{"compound": "tetradymite-type Sb2SeTe2", "system": "[0001] axis strained uniaxially by +3.6%", "method": "r2SCAN+D3(BJ)", "total energy per atom referenced to zero strain [meV per atom]": 2.842, "uniaxial stress σ (positive in tension) [GPa]": 0.836}
{"compound": "8H-silicon carbide", "system": "[1-100] axis strained uniaxially by +1.6%", "method": "Tersoff (force field)", "total energy per atom referenced to zero strain [meV per atom]": 3.968, "uniaxial stress σ (positive in tension) [GPa]": 7.849}